First-principles data

compound	symmetry	theory	bulk modulus [GPa]
SrCaMg4Zn2Sn2	Amm2	PET-MAD-S 1.6 (machine-learned potential)	40
Sn3Ge8Si	P3m1	DFT (LDA)	63